{"formula": "AgPd2W", "sg": "P4/mmm", "xc": "r2SCAN", "density of states N(E) averaged over approximately EF ± 0.2 eV [states/eV per atom]": 0.458, "Fermi velocity averaged over the Fermi surface [10⁵ m/s]": 5.839}